DFT results

compound  space group  system  experiment  method  remark  me* [m_0]
PtHfS4  P2/m  +1.5% biaxial strain in (100), no Poisson relaxation  -  r²SCAN+D3(BJ)  -  0.45
ordered LiTa0.5Nb0.5O3  R3  4 GPa  -  r²SCAN+rVV10  doubtful  1.16
Al5InP6  P3m1  -  -  DFT (r2SCAN)  -  0.34
TlY2CuS4  Cmcm  -  -  DFT-PBE  -  0.59
ordered In0.75Al0.25P0.5As0.5  R3m  uniaxial strain ∥ [1-100]: +1.5%  -  DFT-PBE  doubtful: the gap is so narrow that the bands may be inverted  0.03
Al2YScO6  I-42m  -  -  PBEsol+U  -  1.02
orthorhombic Ta3N5  -  -  -  DFT (LDA)  -  0.38
ordered WS1.5Te0.5  P-3m1  ordered P3m1 structure with 5% unlike-atom pairs  -  vdW-DF-cx  doubtful: the gap is so narrow that the bands may be inverted  0.86
W2Mo2S7Se  P3m1  -1% biaxial strain in the (0001) plane  -  PBE+D3(BJ)  -  0.59
SiO2  P6222  -  SiO2 (amorphous): electron mass 0.5 m_e (film, tunnelling effective mass, thermally grown thin oxide, Fowler-Nordheim tunnelling)  DFT-PBE  -  0.51
ordered W0.5Mo0.5SSe  P-6m2  -  -  PBE+D3(BJ)  -  0.62
Sc2GaN3  C2/m  -  -  DFT (LDA)  -  0.31